{"compound": "wurtzite GaN", "system": "H-N pair (H_i–N_i), charge +1, spin 1/2, about C1 symmetry, nucleus: Ga with 4 N at 1.89 to 1.99 Å, 2.73 Å from the atom with the most spin", "method": "PBEsol on HSE06 geometries", "quadrupole coupling eQVzz/h of ⁶⁹Ga [MHz]": 48.0, "net spin on the atom (in its Voronoi cell) [electrons]": 0.024}